First-principles data

Within r2SCAN, Sr2ThIr8PbGe6Si2 in P4/mmm is found to have a bulk modulus of 125 GPa.
α-LaS2 in P21/c was studied in r2SCAN+rVV10, where its net moment equals 0.00 μB/atom.
ordered GaSb₀.₂₅As₀.₇₅ in P-43m, No. 215 was studied in r2SCAN+rVV10, where its calculated least direct gap equals 0.46 eV. In the lab, GaSb0.25As0.75 (alloy, F-43m) shows a band gap of 1.08 eV (film, 300 K, photoemission).
K₂SnS₃ (potassium tin sulfide) in P-1, No. 2 was studied in PBEsol, where its volume equals 29.4 Å³/atom.